First-principles data

formula  case  functional  remark  initial-state oxygen 1s core-electron binding energy minus its mean value in the film without defects [eV]  O 1s BE shift (initial state only, same atom, defective minus pristine) [eV]
InGaZnO₄ in a low-density amorphous state at 5.24 g/cm³  O atom (bonded to 1 In, 1 Ga and 1 Zn; to 2 In, 1 Ga and 1 Zn without the defect; 2.94 Å from the defect) at an O vacancy (charge +2; the missing O was bonded to 2 In and 2 Zn; nearest metals In at 2.0 Å, Zn at 2.2 Å, Zn at 2.3 Å, Ga at 3.4 Å and Ga at 3.8 Å)  r²SCAN  not checked against measurements; a learned potential made the glass; includes a lasting rearrangement of the glass; without the cell's charged background, about 0.2 eV higher per unit of positive charge; with the core hole its sign may differ  -0.28  -0.37